Calculated properties

Formula, Case, Method, Remark, Result
bare W(110), "tetrakis(dimethylamido)hafnium adsorbed on a full inhibitor layer of benzaldehyde (bound by benzaldehyde → C7H5O* + ½ H2; 2.0 per nm²), less one molecule per cell,, 1.48 nm² cell", r2SCAN+rVV10, not checked against measurements, non-dissociative adsorption energy (negative if bound) -2.49 eV
zincblende indium phosphide, indium-site antimony, r2SCAN+rVV10 with HSE06 band edges, -, double donor level (2+/+) above Ev 0.72 eV; double donor level (2+/+) below Ec 0.69 eV; donor level (+/0) above Ev 1.15 eV; donor ionization energy (+/0) 0.27 eV